Simulation summary

1:2 ordered perovskite Ba₃CaTa₂O₉ by r2SCAN + SOC -> spin-orbit-induced spin splitting in the valence band 0.00 meV, linear-in-k valence-band spin-splitting parameter 0.00 eV Å, conduction-band spin-orbit splitting ΔSO 0.29 eV, conduction band spin-splitting energy 0.00 meV, spin-splitting coefficient α for conduction electrons 0.00 eV Å
CsK₃Na₂As₂ in P3m1 by r2SCAN + SOC -> spin-orbit-induced spin splitting in the valence band 0.00 meV, conduction band spin-splitting energy 0.00 meV, spin-splitting coefficient α for conduction electrons 0.06 eV Å
Bi₂MgS₄ in C2/m by r2SCAN + SOC -> spin-orbit-induced spin splitting in the valence band 0.00 meV, linear-in-k valence-band spin-splitting parameter 0.00 eV Å, conduction band spin-splitting energy 0.00 meV, spin-splitting coefficient α for conduction electrons 0.00 eV Å
C₁₂H₁₁N₃OS in P1̄ by r2SCAN + SOC -> spin-orbit-induced spin splitting in the valence band 0.00 meV, linear-in-k valence-band spin-splitting parameter 0.00 eV Å, conduction band spin-splitting energy 0.00 meV, spin-splitting coefficient α for conduction electrons 0.00 eV Å